With GGA-PBEsol, we obtain for monoclinic ordered Al0.25In0.25Ga0.5P0.75Sb0.25 (space group Pm, monoclinic) an enthalpy of mixing ΔH_mix from the R3m end members In2Ga2P3Sb and Al2Ga2P3Sb of -1.974 meV/atom.